Compound, Symmetry, System, Method, Remark, Result
FeCuSb, "P4/nmm, #129", "(100) facet, terminated by half a plane of FeCuSb over FeCuSb", r2SCAN, -, workfunction 4.4 eV
SrCa(CO3)2, "Pmc21, #26", "Sr antisite on the Ca site, growth conditions most conducive to defect formation", r2SCAN with HSE06 band edges, further charges may be stable, "E_f(q = 0, EF = E_VBM) 0.18 eV"